DFT results

Within DD-PBE0 on HSE06 geometries, F on O's site next to Li on Ga's site in β-Ga2O3 [C2/m] (charge +1, spin 1, on the Ga site with 4 O at a mean 1.84 Å and the O site with 3 Ga at a mean 1.91 Å, about Cs symmetry, nucleus: Ga with 6 O at 1.93 to 2.07 Å, 2.01 Å from the atom with the most spin, mean of 2 alike) (remark: the sign means little, as η is near 1) is found to have a ⁶⁹Ga quadrupole coupling constant of 10.6 MHz.
B on Ga's site next to Mn on Ga's site in wurtzite GaN [P63mc] (charge -1, spin 5/2, about C1 symmetry, nucleus: Ga with 4 N at 1.90 to 1.96 Å, 3.24 Å from the atom with the most spin) was studied in HSE06, where its ⁶⁹Ga quadrupole coupling constant equals -13.1 MHz, its electric field gradient asymmetry parameter equals 0.23, its Voronoi spin population of the atom equals 0.009 electrons, its s-projected spin magnetization within the atom's PAW sphere equals 0.002 electrons, its p contribution to the site's PAW-sphere spin magnetisation equals 0.003 electrons and its d-orbital spin population in the atom's PAW sphere equals 0.002 electrons.